At the AM05 level, CoMo in Pm-3m shows a formation energy per atom of 0.29 eV/atom.
At the MACE-MPA-0 (machine-learned potential) level, InGaAl2Se6 in R3 shows a formation energy per atom of -0.59 eV/atom.
According to r²SCAN, TaTe4 in P4/mcc (remark: doubtful: it includes the strain energy of another functional's geometry) has a formation energy per atom of -0.26 eV/atom.
At the optB88-vdW level, SnPtS2Se2 in P3m1 shows a formation energy per atom of -0.39 eV/atom.
According to PBE+D3(BJ), AgInOS in P3m1 (remark: doubtful: it includes the strain energy of another functional's geometry) has a formation energy per atom of -0.53 eV/atom.
According to SevenNet-l3i5 (machine-learned potential), lithium metathioborate in P3m1 has a formation energy per atom of -0.52 eV/atom.
At the optB88-vdW level, ZrTiGe2 in Pmmn shows a formation energy per atom of -0.48 eV/atom.
At the DFT-LDA level, Co3Au3Sn2 in R3m shows a formation energy per atom of 0.14 eV/atom.
At the GGA-PBEsol level, Sn3SiO8 in Immm shows a formation energy per atom of -1.95 eV/atom.
At the r²SCAN level, SnSi11 in Cm (remark: doubtful: it includes the strain energy of another functional's geometry) shows a formation energy per atom of 0.05 eV/atom.
At the GGA-PBEsol level, MgZnSn2O6 in R3 (remark: doubtful: it includes the strain energy of another functional's geometry) shows a formation energy per atom of -1.94 eV/atom.
According to GGA-PBE, HfSiN2 in P4/mmm has a formation energy per atom of -0.56 eV/atom.
At the SevenNet-l3i5 (machine-learned potential) level, CdSiN2 in P3m1 shows a formation energy per atom of -0.12 eV/atom.
At the r²SCAN level, MnFePt6 in I4/mmm (remark: doubtful: it includes the strain energy of another functional's geometry) shows a formation energy per atom of -0.40 eV/atom.
At the optB88-vdW level, SnHgSeTe in R3m (remark: doubtful: it includes the strain energy of another functional's geometry) shows a formation energy per atom of -0.21 eV/atom.
At the SevenNet-l3i5 (machine-learned potential) level, Ta2Nb4O15 in Cm shows a formation energy per atom of -2.59 eV/atom.
At the GGA-PBE level, FeCr3C4 in Pmmm shows a formation energy per atom of 0.19 eV/atom.
At the TPSS level, Ta2Nb2VN5 in Imm2 (remark: doubtful: it includes the strain energy of another functional's geometry) shows a formation energy per atom of -0.94 eV/atom.
At the PET-OMat-S (machine-learned potential) level, an isolated sheet of WReS2Se2 shows a formation energy per atom of -0.48 eV/atom.
According to DFT-LDA, MgPbSSe in R3m has a formation energy per atom of -1.03 eV/atom.
According to MACE-MPA-0+D3(BJ) (machine-learned potential), Sr2ZrPbO6 in P4/mmm has a formation energy per atom of -2.65 eV/atom.
According to r²SCAN, an isolated sheet of NbWS2Te2 has a formation energy per atom of -0.61 eV/atom.
According to GGA-PBE, Ge2SnN4 in Pm (remark: doubtful: it includes the strain energy of another functional's geometry) has a formation energy per atom of 0.17 eV/atom.
At the DFT-LDA level, Cs2PbSnI6 in P4/m shows a formation energy per atom of -1.27 eV/atom.